DFT results

Crystal & System & Method & Result \\
\hline
Si(100)-(2×1):Cl with one Cl per dimer atom & etch step (*Si)2(*SiCl)SiCl + HF(g) → (*Si)2(*SiCl)SiF + HCl(g) (HF replacing Cl), 1.18 nm² slab model & r²SCAN+rVV10 & equilibrium length of the product's new Si-F bond 1.60 angstrom \\
α-cristobalite SiO2(101) with 4.9 single Si-OH groups per nm² & etch step (*O)3Si(OH) + HF(g) + MeOH(g) → (*O)3SiF + CH3OH(g) + H2O(g) (HF replacing OH, with MeOH as the proton's relay), A = 1.63 nm² per surface cell & r²SCAN+rVV10 & d_Si-F (new bond, product) 1.57 angstrom \\